DFT results

[r2SCAN+rVV10] MgZn4Te5 (P3m1): bulk modulus = 49 GPa
[r2SCAN] LaHfN2 (P6_3/mmc): bulk modulus = 179 GPa
[r2SCAN+rVV10] Rh2Pd6ZnIn7 (P4/mmm): bulk modulus = 153 GPa
[r2SCAN+rVV10] CsBa2BiI2 (P-3m1): bulk modulus = 18 GPa
[r2SCAN] MnFe2NiAl4 (R-3m): bulk modulus = 126 GPa
[r2SCAN+U] MnF2 (Pca2_1): bulk modulus = 97 GPa [experimental value: MnF2 (rutile, P42/mnm): bulk modulus = 89.44 GPa (293 K, adiabatic, Hill average of single-crystal constants, pulse ultrasonic)]
[r2SCAN+rVV10] Ag5Hf2F13 (P1): bulk modulus = 61 GPa
[r2SCAN] ScZr2Ni2 (C2/m): bulk modulus = 113 GPa
[r2SCAN] Mg2ScSbO6 (R-3): bulk modulus = 159 GPa
[r2SCAN+U] MnTiO4 (Cmmm): bulk modulus = 240 GPa
[r2SCAN] La3ThV4O12 (Pm): bulk modulus = 174 GPa
[r2SCAN] CsMn3WSi8O24 (P2): bulk modulus = 50 GPa
[r2SCAN+U] YBi3O6 (Ia-3): bulk modulus = 129 GPa
[r2SCAN+rVV10] MgV2O4(OH)4 (C2): bulk modulus = 53 GPa
[r2SCAN] HfTi2O6 (C2/m): bulk modulus = 107 GPa
[r2SCAN] Ti2Ta3Ni13Te2 (P-4m2): bulk modulus = 65 GPa
[r2SCAN+U] HgMn4In2Te4O24 (P-1): bulk modulus = 108 GPa
[r2SCAN] Zn21S20 (Cm): bulk modulus = 73 GPa
[r2SCAN+U] K2MnAlO4 (I-4): bulk modulus = 70 GPa
[r2SCAN] Ti3Al7 (C2/m): bulk modulus = 117 GPa
[r2SCAN] MnFe6Co4Al (Pmma): bulk modulus = 175 GPa
[r2SCAN] PrLuO2I2 (P4mm): bulk modulus = 27 GPa
[r2SCAN] TaMo2Ga2B4 (Immm): bulk modulus = 250 GPa
[r2SCAN] Zn2OH(OH) (Pmn2_1): bulk modulus = 52 GPa
[r2SCAN+U] brannerite-type MnV2O6 (C2/m): bulk modulus = 81 GPa
[r2SCAN] Co2Ni5Ga4Sb4 (R-3m): bulk modulus = 138 GPa
[r2SCAN] Fe2Co (P4/mmm): bulk modulus = 195 GPa
[PBEsol] LaCu3O4 (Pm-3n): bulk modulus = 171 GPa
[r2SCAN] Lu2TaAlC2 (P6_3/mmc): bulk modulus = 132 GPa
[r2SCAN] Zr12Co15Al32 (R3m): bulk modulus = 136 GPa
[r2SCAN+rVV10] CdZnIn4Se4S4 (Pm): bulk modulus = 40 GPa
[r2SCAN] ScCu2Al (Fm-3m): bulk modulus = 119 GPa